Computed values

| compound | space group | method | remark | energy of mixing from MgLu3Rh3Zn2 and MgLu3Rh3Cu2 in the Amm2 structure [meV/atom] |
|---|---|---|---|---|
| CuLu₃MgRh₃Zn | Pm | BEEF-vdW | doubtful: it includes the strain energy of another functional's geometry | -4.873 |